[LAK ΔSCF on r²SCAN geometries] underdense amorphous InGaZnO4 of density 5.53 g/cm³, Zn atom (with a share of the trapped electrons; neighbours O at 1.94, 1.98 and 2.13 Å; nearest metal In at 2.52 Å; 2.7 Å from the defect) at an O vacancy holding one H (charge -1; as H on metal; the missing O was bonded to 1 In, 2 Ga and 1 Zn; nearest metals Ga at 1.8 Å, In at 2.5 Å, Ga at 2.5 Å, Zn at 2.7 Å and Zn at 2.9 Å) (remark: not checked against measurements; a learned potential made the glass; it may ionize in a larger cell; metals trap two of the electrons, and in HSE06 such forms are almost never as stable as charge +1; includes a lasting rearrangement of the glass; without the cell's charged background, about 0.2 eV higher per unit of positive charge): zinc 2p core-level binding energy minus its mean value in the film without defects = -0.51 eV